Simulation summary

Cu3Au-type Ni$_3$Pt, isolated Cu solute atom
functional: DFT (r2SCAN)
remark: it replaces Ni; with a chemical potential of -0.05 eV for the replaced atom
E$_{sol}$ relative to the pure solute element: 0.00 eV

La3Au3Sb4 (I-43d), (100) surface, ending in half a plane of La2Au2 over 2 Sb, from the bulk band edges
functional: hybrid DFT (HSE06)
ionisation energy: 4.33 eV